We ran r²SCAN on Mg2Co2Ga3 (space group C2/m) (+2% biaxial strain in the (001) plane) and found that its lattice constant a is 9.547 Å, its lattice constant b is 3.801 Å, its lattice constant c is 6.539 Å, its density is 5.767 g/cm³, its mean distance to the nearest neighbour is 2.458 Å and its shortest distance from Ga to its first shell of neighbours is 2.338 Å.